| crystal | case | theory | remark | ⁴⁵Sc quadrupolar coupling constant C_Q [MHz] | asymmetry parameter η |
|---|---|---|---|---|---|
| 2H-aluminum nitride | Sc_Al-Va_N complex, charge 0, spin 1/2, about Cs symmetry, nucleus: Sc with 4 N at 2.08 to 2.88 Å, part of the defect and with the most spin | HSE06 hybrid DFT | not checked against measurements | 26.8 | 0.14 |